{"compound": "Ga2BiSb", "space_group": "P-4m2, No. 115", "method": "TM", "alloy formation enthalpy from the F-43m parent compounds GaSb and GaBi [meV/atom]": 7.110}
{"compound": "TaNb2N3", "space_group": "P63mc, No. 186", "method": "PBEsol", "theoretical energy band gap [eV]": 0.00}
{"compound": "CsSrCO3F", "space_group": "P-6m2, No. 187", "method": "SevenNet-0 (machine-learned potential)", "min. optical phonon freq. at Γ (imag. as negative) [1/cm]": 80.60}
{"compound": "SrB2S4", "space_group": "Cccm, No. 66", "method": "PBEsol", "incompressibility [GPa]": 48}
{"compound": "TiMo7", "space_group": "Cmmm, No. 65", "method": "PBEsol", "remark": "without LO-TO splitting", "highest optical phonon frequency at Γ [1/cm]": 302}
{"compound": "Sr2IrRhIn4", "space_group": "Amm2", "method": "HSEsol", "electronic density of states near the Fermi level (within about 0.2 eV) [states/eV per atom]": 0.405}
{"compound": "Zn4GaSi", "space_group": "Pmmm, No. 47", "method": "PBEsol", "volume [Å^3/atom]": 14.9}
{"compound": "Ru2IrAg", "space_group": "Pmmm, No. 47", "method": "PBEsol", "incompressibility [GPa]": 245}
{"compound": "Mg2ZnC3N6", "space_group": "C2/m", "system": "at 16 GPa", "method": "HSEsol", "volume [Å^3/atom]": 9.1}
{"compound": "Al4PAs3", "space_group": "Amm2", "method": "r2SCAN", "hole conductivity effective mass (directional harmonic mean) [m_0]": 0.287}
{"compound": "VCu", "space_group": "Pm-3m, No. 221", "method": "HISS", "electronic density of states near the Fermi level (within about 0.2 eV) [states/eV per atom]": 0.265, "mean Fermi speed [10⁵ m/s]": 3.034}
{"compound": "Ga3Al2AsSb4", "space_group": "R3m", "system": "-0.8% uniaxial strain along [0001]", "method": "rev-vdW-DF2", "electronic density of states near the Fermi level (within about 0.2 eV) [states/eV per atom]": 0.044}
{"compound": "FrLi3S2", "space_group": "P-3m1", "system": "-1% biaxial strain in the (10-10) plane", "method": "HSE06", "theoretical energy band gap [eV]": 3.48}
{"compound": "ordered Sr0.5Ca0.5O", "space_group": "I41/amd, No. 141", "system": "uniaxial strain ε = +3% along [110]", "method": "PBEsol", "strain energy E_s [meV/atom]": 6.481, "uniaxial stress (tension positive) [GPa]": 4.505}
{"compound": "CsRbGeCl4", "space_group": "I4mm, No. 107", "system": "uniaxial strain ε = +2% along [110]", "method": "PBEsol", "volume [Å^3/atom]": 32.0}
{"compound": "Pb4SnSe5", "space_group": "R-3m, No. 166", "method": "r2SCAN", "theoretical smallest valence-to-conduction band gap at the same k-point [eV]": 0.416}
{"compound": "SrLaAuSTe2", "space_group": "Cmcm, No. 63", "method": "r2SCAN+rVV10", "volume [Å^3/atom]": 28.8}
{"compound": "HfSeH2", "space_group": "R3m, No. 160", "system": "ε_biax = -2.25% in the (0001) plane", "method": "vdW-DF3-opt1", "strain energy E_s [meV/atom]": 12.22, "mean in-plane normal stress in the tension-positive convention [GPa]": -7.426}
{"compound": "ordered Mg0.5Cd0.5As2", "space_group": "P2221, No. 17", "system": "2/2 superlattice", "method": "PBEsol", "volume [Å^3/atom]": 24.2}
{"compound": "Mg2Al2Te4Se", "space_group": "P-3m1, No. 164", "system": "uniaxial strain ε = -0.5% along [1-100]", "method": "HSE06+D3", "volume [Å^3/atom]": 28.3}
{"compound": "Hf4Zr2TiCrN4", "space_group": "Imm2, No. 44", "method": "LDA", "theoretical energy band gap [eV]": 0.00}
{"compound": "AuAgSb4", "space_group": "P2/m, No. 10", "method": "r2SCAN", "remark": "without LO-TO splitting", "highest optical phonon frequency at Γ [1/cm]": 131}
{"compound": "TaNi", "space_group": "P4/mmm, No. 123", "method": "WC", "electronic density of states near the Fermi level (within about 0.2 eV) [states/eV per atom]": 0.947, "mean Fermi speed [10⁵ m/s]": 4.442}
{"compound": "RbRhO2", "space_group": "R-3m", "method": "LDA", "incompressibility [GPa]": 147}
{"compound": "Sb2Te3", "space_group": "C2/m, No. 12", "lab value": "Sb2Te3 (R-3m): density = 6.49 g/cm³", "method": "r2SCAN+D3(BJ)", "lattice parameter a [Å]": 7.387, "b [Å]": 4.260, "c [Å]": 10.58, "density [g/cc]": 6.247, "mean nearest-neighbour distance [Å]": 3.026, "mean nearest-neighbour (NN) distance of antimony for a coordination number of 6 [Å]": 3.077}
{"compound": "LaTi2Ga2", "space_group": "I4/mmm, No. 139", "system": "lattice fixed to that of LaSc2Ga2", "method": "PBEsol", "electronic density of states near the Fermi level (within about 0.2 eV) [states/eV per atom]": 1.073, "near-E_F spin polarization [%]": 13.40, "largest atomic spin magnetic moment [Bohr magnetons]": 0.735}
{"compound": "ordered CdS0.4Se0.6", "space_group": "I-4m2, No. 119", "method": "PET-OMat-S (machine-learned potential)", "ΔH_f [eV atom⁻¹]": -0.63}
{"compound": "In5Cl2Br3", "space_group": "C2/m", "method": "PET-MAD-S 1.6 (machine-learned potential)", "ΔH_f [eV atom⁻¹]": -0.84}
{"compound": "Ca3LaAl8", "space_group": "P3m1, No. 156", "method": "HISS", "theoretical energy band gap [eV]": 0.00}
{"compound": "ordered Mg0.5Hg0.5SnAs1.5P0.5", "space_group": "P1, No. 1", "system": "ε_biax = +1.5% in the (001) plane", "method": "PBEsol0+SOC", "volume [Å^3/atom]": 26.7}
{"compound": "AgCuHgSiSe4", "space_group": "I-4, No. 82", "method": "PET-OMAD-S (machine-learned potential)", "incompressibility [GPa]": 61}
{"compound": "hexagonal close-packed Ti", "system": "uniaxial strain ε = -1% along [11-20]", "lab value": "unstrained Ti (P63/mmc): band gap = 0 eV (a metal, no gap)", "method": "r2SCAN", "theoretical energy band gap [eV]": 0.00}